1. silicon (110) passivated with hydrogen except at the sites involved, reaction BH2* + H* → BH* + H2(g) (elimination from an adsorbed fragment; the group's H leaves with the other site's H, and its B atom bonds to that site) at two bonded surface atoms (Si-BH2 and Si-H), in-plane supercell area of 1.25 nm²: r2SCAN+rVV10 (remark: not checked against measurements; an unconfirmed saddle) activation barrier 1.97 eV, reverse barrier (from the adsorbed products) 0.11 eV
2. α-cristobalite SiO2(101) with 4.9 single Si-OH groups per nm², reaction O-Hf(C5H5)(NMe2)2* → O-Hf(C5H5)(NMeCH2)* + HNMe2 (hydrogen transfer between ligands; following O-H* + HfCp(NMe2)3 → O-Hf(C5H5)(NMe2)2* + HNMe2; the grafted Hf is bonded to one O of the surface), A = 1.63 nm² per surface cell: r2SCAN+rVV10 (remark: not checked against measurements) activation barrier 1.53 eV, reverse barrier (from the adsorbed products) 0.79 eV
3. H-covered Si0.5Ge0.5(001)-2×1, strained to the lattice of Si (−2.0%), reaction SiCl2(g) + H* → SiHCl2* (insertion in a surface bond) at a surface Si atom, 2.36 nm² cell: ωB97M-V//r2SCAN+rVV10 (remark: not checked against measurements; one random arrangement of the alloy) activation barrier (from the adsorbed state) 0.86 eV, transition-state energy (relative to the separated reactants) 0.29 eV, reverse barrier 2.09 eV, overall barrier (largest rise from any state to a later one) 0.86 eV